Calculated properties

- H-free a-SiO_xC_y with 9 at.% C (cell composition Si42C10O64), one N2 molecule, at one cell's bottleneck, in a ring of 12 Si, 1 C and 11 O atoms, centred 2.82 Å from the nearest atom of the undisturbed glass, closest contact N to O 2.90 Å: r²SCAN+rVV10 (remark: the glass is a bond-switching model; for the intact gas, which may also react with the glass; the top is approximate, as no saddle converged) hop length d over the migration barrier 6.7 angstrom, maximum net host-atom displacement Δr_max for the jump 0.0 angstrom, hopping barrier for that one jump from its shallower minimum, using coarser settings 0.15 eV, E_TS − E(deeper site) for that single hop at coarser settings 0.18 eV
- hydrogenated amorphous silicon carbonitride (SiCN:H) with 21% H (modelled as Si46N32C26H28), one NH3 molecule, at one cell's bottleneck, in a ring of 11 Si, 5 C and 6 N atoms, centred 1.79 Å from the nearest atom of the undisturbed glass, closest contact H to N 1.85 Å: r²SCAN+rVV10 (remark: the glass is a bond-switching model; for the intact gas, which may also react with the glass) hop length d over the migration barrier 6.0 angstrom, maximum net host-atom displacement Δr_max for the jump 1.2 angstrom, hopping barrier for that one jump from its shallower minimum, using coarser settings 1.66 eV, E_TS − E(deeper site) for that single hop at coarser settings 2.04 eV
- hydrogenated amorphous silicon carbonitride (SiCN:H) with 39% H (modelled as Si36N22C28H54), one triplet O2 molecule, at one cell's bottleneck, in a ring of 12 Si, 5 C and 7 N atoms, centred 1.47 Å from the nearest atom of the undisturbed glass, closest contact O to H 2.00 Å: r²SCAN+rVV10 (remark: the glass is a bond-switching model; the search can miss sites where the gas takes an electron or reacts) hop length d over the migration barrier 7.2 angstrom, maximum net host-atom displacement Δr_max for the jump 0.1 angstrom, hopping barrier for that one jump from its shallower minimum, using coarser settings 1.26 eV, E_TS − E(deeper site) for that single hop at coarser settings 1.35 eV
- phosphosilicate glass with one P to eight Si (modelled as Si32P4O74), one H2 molecule, at one cell's bottleneck, in a ring of 9 Si, 1 P and 10 O atoms, centred 2.29 Å from the nearest atom of the undisturbed glass, closest contact H to O 2.24 Å: r²SCAN+rVV10 (remark: the glass is a bond-switching model) hop length d over the migration barrier 5.3 angstrom, maximum net host-atom displacement Δr_max for the jump 0.4 angstrom, hopping barrier for that one jump from its shallower minimum, using coarser settings 0.37 eV, E_TS − E(deeper site) for that single hop at coarser settings 0.39 eV